First-principles data

| Compound | Symmetry | Theory | K_0 [GPa] |
|---|---|---|---|
| EuHgSnS4 | No. 40 | r2SCAN+rVV10 | 42 |
| Ca2Zn3 | No. 71 | r²SCAN | 45 |
| YMnAlS4 | No. 74 | r²SCAN | 80 |
| LaZrF7 | P21 | r²SCAN | 43 |